Calculated properties

DFT-PBEsol run on cubic Li₈S₃O (Pm3̄m) (remark: doubtful: the cell and its end members may not have kept one structure) finished: ΔH_mix relative to Li₂O (Fm3̄m) and Li₂S (Fm3̄m) = 78.80 meV/atom